We ran DFT (PBEsol) on Ge$_{4}$HfSn$_{2}$SiO$_{16}$ (No. 1) and found that its average distance from Hf to its 4 nearest neighbors is 1.943 Å.
We ran DFT (PBEsol) on Hf$_{2}$N$_{2}$O (No. 8) and found that its average distance from Hf to its 4 nearest neighbors is 2.119 Å.
When Hf3Si3N8 (Pm) is calculated with DFT (PBEsol), the average distance from Hf to its 4 nearest neighbors is 2.021 Å.
When HfGeSiN$_{4}$ (No. 9) is calculated with DFT (PBEsol), the average distance from Hf to its 4 nearest neighbors is 2.059 Å.